Formula, Symmetry, Case, lab value, Functional, Remark, Formation enthalpy [eV]
ordered GaSe0.5S0.5, -, "neutral selenium-on-sulfur antisite defect (Se_S) in a sheet, 48-atom cell, from the pure elements", -, DFT-LDA, doubtful: it includes the strain energy of another functional's geometry, 0.29
HfPtSi2, "Pmn2_1, #31", "neutral hafnium-on-platinum antisite defect (Hf_Pt), 32-atom cell, from the pure elements", -, MACE-MPA-0 (machine-learned potential), -, 0.40
ordered Cd0.5Zn0.5S, "R3m, #160", "neutral zinc vacancy (V_Zn), 28-atom cell, from the pure elements", -, DFT (PBE), doubtful: it includes the strain energy of another functional's geometry, 3.90
W, -, "neutral monovacancy (V_W), 32-atom cell, from the pure elements", W (Im-3m): vacancy formation energy = 4 eV (positron annihilation), PET-OMat-S (machine-learned potential), -, 3.28
beta-Co, -, "neutral interstitial cobalt (Co_i), 27-atom cell, from the pure elements", -, PET-OMat-S (machine-learned potential), -, 4.60
InAl2P3, P3m1, "neutral P vacancy (next to 3 Al and 1 In), 24-atom cell, from the pure elements", -, SevenNet-0 (machine-learned potential), -, 3.01
IrRh2Al3, "Cmmm, #65", "neutral aluminum-on-iridium antisite defect (Al_Ir), 24-atom cell, from the pure elements", -, DFT (r2SCAN), doubtful: it includes the strain energy of another functional's geometry, 2.52
Cu2ZnGeTe4, I-4, "neutral Ge-on-Zn antisite, under +0.8% of biaxial strain in the (001) plane, 40-atom cell, from the pure elements", -, PET-OMat-S (machine-learned potential), -, 1.46